Calculations on the reaction O-Ru(EtCp)* + H2O + H2O → O-Ru(OH)* + EtCpH + H2O (co-reactant's ligand exchange; following O-H* + Ru(EtCp)(dmpd) → O-Ru(EtCp)* + Hdmpd; the grafted Ru is bonded to one O and one OH of the surface; dmpd = 2,4-dimethylpentadienyl) on hydroxylated α-cristobalite SiO<sub>2</sub>(101) with 4.9 single silanols per nm² (slab model with a 1.63 nm² lateral cell) with transition-state theory on HSE06-D3(BJ)//r2SCAN+rVV10 (remark: r2SCAN+rVV10 missed its lab check on barriers; a lower path may exist; a spin crossing wasn't calculated; the products lie above the transition state) yield a log10 of the rate constant of crossing the barrier in s⁻¹ (from the adsorbed state, 100 °C) of -6.3, a log10 of the rate constant of crossing the barrier in s⁻¹ (from the adsorbed state, 200 °C) of -2.3, a log10 of the rate constant of crossing the barrier in s⁻¹ (from the adsorbed state, 300 °C) of 0.3 and a log10 of the rate constant of crossing the barrier in s⁻¹ (from the adsorbed state, 400 °C) of 2.1. With rev-vdW-DF2, we obtain for Ta_2 cluster on the clean m-HfO<sub>2</sub>(-111) surface (most stable configuration found, no reaction with the surface) (remark: the same calculation in r2SCAN+rVV10 missed its lab check; rests on an intact structure that is metastable against reacting with the surface; a cluster reacted with the surface in this method; the heaped form may be barely stable, or a saddle) a binding energy per atom against isolated adatoms (positive if bound) of 1.29 eV, an energy to detach one atom as an isolated adatom of 2.57 eV, an energy per atom relative to the bulk metal of 3.44 eV and a binding energy per atom against free atoms (positive if bound) of 4.81 eV. With RPBE on r2SCAN+rVV10 geometries, we obtain for an MFM capacitor at 0 V (ferroelectric: tetragonal P4mm PbTiO<sub>3</sub> (001), both electrodes: Pt (001)) (17 cation planes thick, ending in PbO, fcc Pt strained to fit the film, abrupt single-domain model, with Ca in place of all the outermost cations at its top interface, at the top electrode) (remark: the same calculation in r2SCAN+rVV10 missed its lab check; carriers spilled into the film in r2SCAN+rVV10, so barriers and fields reflect a pinned band edge, not the interface; includes any change in the interface's bonding) a change in the electron barrier on polarization switching (pointing away from the electrode minus toward it) of 1.68 eV. With BEEF-vdW on rescaled rev-vdW-DF2 geometries, we obtain for substitutional Hf at the W site 1.2 Å below the Si-terminated (112) surface of tetragonal WSi<sub>2</sub> (remark: the same calculation in rev-vdW-DF2 missed its lab check on pure metals) a substitution energy (Hf taken from solid Hf, W returned to solid W) of -0.15 eV and a segregation energy (from the like site 5.1 Å deep, negative if this site is favored) of -0.55 eV. Calculations on gaseous As(tBu) (name: (tert-butyl)arsenic) with ωB97M-V without VV10//ωB97X-D3(BJ) (remark: not checked against measurements) yield a mean static electronic polarizability of 12.5 Å³. Calculations on the reaction (O)2GaEt* + H2O → (O)2Ga(OH)* + C2H6 (co-reactant's ligand exchange; following O-H* + GaEt3 → O-GaEt2* + C2H6 and then O-H* + O-GaEt2* → (O)2GaEt* + C2H6; the grafted Ga is bonded to two O and two OH of the surface) on hydroxylated β-Ga<sub>2</sub>O<sub>3</sub> substrate, (010) face, OH site density 5.8 nm^-2 (terminal) and 5.8 nm^-2 (bridging) (slab model with a 1.37 nm² lateral cell) with transition-state theory on HSE06-D3(BJ)//r2SCAN+rVV10 (remark: r2SCAN+rVV10 missed its lab check on barriers; a higher saddle may lie on the way; the barrier may be largely the molecule's release from another site) yield a log10 of the rate constant of crossing the barrier in s⁻¹ (from the adsorbed state, 400 °C) of 2.6. Calculations on ethylcyclopentadiene dehydrogenation (EtCpH* → EtCp* + H*) on Rh(111) (EtCpH: 1-ethylcyclopentadiene) with rev-vdW-DF2 yield a C-H distance in the transition state (breaking bond) of 1.48 Å, a magnitude of the transition state's imaginary frequency (rigid slab) of 844 cm-1, a net Bader charge on the adsorbate in the transition state of -0.08 e and a zero-point correction to the forward barrier of -0.12 eV. Calculations on a Ti substitutional on Mo in molybdenum disilicide (MoSi<sub>2</sub>) (space group I4/mmm) with PBEsol on r2SCAN geometries (remark: not checked against measurements; may not be converged with the cell's size) yield a solution energy (against bulk Ti and bulk Mo) of 0.28 eV.